First-principles data

With DD-r2SCANH, we obtain for NaCN2H (Pbcm) a DD-r²SCANH Eg(min. direct) − Eg(fundamental) of 0.00 eV.